Calculated properties

We ran one-shot HSE06 on r²SCAN+rVV10 orbitals and geometries on a free-standing (100) film of 6 cation layers cut from polar orthorhombic (Pca21) ZrO2 (polar axis c, 1×2 cell, bare, doped with 1 Sn for Zr per 51 Å² cell, dopants in the outermost cation layer) (remark: not checked against measurements; the doped film is only metastable) and found that its solution energy (taking up rutile SnO2 and giving off monoclinic ZrO2) is -0.028 eV per Sn.